At the r2SCAN+rVV10 level, Sc3Ir2 (P-3m1) shows a plasma frequency along a of 3.30 eV, a plasma frequency along b of 3.30 eV, a plasma frequency along c of 4.68 eV and a highest plasma frequency of any direction of 4.68 eV.
According to r2SCAN+rVV10, HfSiTe (P4/nmm) has a plasma frequency along a of 4.42 eV, a plasma frequency along b of 4.42 eV, a plasma frequency along c of 1.25 eV and a highest plasma frequency of any direction of 4.42 eV.
At the r2SCAN+rVV10 level, LiAu2Ga2 (Pmmn) shows a plasma frequency along a of 8.10 eV, a plasma frequency along b of 7.19 eV, a plasma frequency along c of 5.79 eV and a highest plasma frequency of any direction of 8.10 eV.
At the r2SCAN+rVV10 level, La2Ni2Te (P-6m2) shows a plasma frequency along a of 2.54 eV, a plasma frequency along b of 2.54 eV, a plasma frequency along c of 1.27 eV and a highest plasma frequency of any direction of 2.54 eV.